hexagonal AlC₂MoTi₂ in P6₃mc, #186, under an applied pressure of 5 GPa; RPBE; volume 12.3 Å³ per atom